Computed values

At the PET-OMAD-S (machine-learned potential) level, the Pb$_3$SeTe$_2$ (001) surface (space group Immm, No. 71) (20.1 Å thick) shows a surface energy of 0.36 J/m².
According to DFT-PBE, the (110) face of ZrCrRu$_2$ intermetallic (space group P4/mmm, No. 123) (4.5 Å thick) has a surface energy of 1.85 J/m².
According to MACE-MPA-0+D3(BJ) (machine-learned potential), the ordered Sc$_{0.5}$Ga$_{0.5}$N (11$\bar{2}$0) surface (space group P3m1, No. 156) (10.2 Å thick) has a surface energy of 1.61 J/m².
According to r2SCAN+rVV10, the t-tellurium (0001) surface (9.9 Å thick) (remark: doubtful: it includes the strain energy of another functional's geometry) has a surface energy of 0.49 J/m².
At the r2SCAN+D3(BJ) level, the InGa$_2$As$_2$Sb (11$\bar{2}$0) surface (space group P3m1, No. 156) (4.3 Å thick) (remark: doubtful: it includes the strain energy of another functional's geometry) shows a surface energy of 0.48 J/m².
According to DFT-PBEsol, the (101) face of scandium vanadium nitride (ScV$_4$N$_5$) (space group P4/mmm, No. 123) (5.6 Å thick) (remark: doubtful: it includes the strain energy of another functional's geometry) has a surface energy of 1.57 J/m².
At the MACE-MPA-0+D3(BJ) (machine-learned potential) level, the (001) face of titanium dioxide (TiO$_2$) (space group Pnma, No. 62) (4.5 Å thick) (remark: doubtful) shows a surface energy of 0.97 J/m². Experiment gives TiO2 (rutile, P42/mnm) a mean surface energy of 2.2 J/m² (anhydrous surface).
At the SevenNet-0+D3(BJ) (machine-learned potential) level, the ordered Mg$_{0.5}$Zn$_{0.5}$O (11$\bar{2}$0) surface (space group P3m1, No. 156) (8.2 Å thick) shows a surface energy of 1.45 J/m².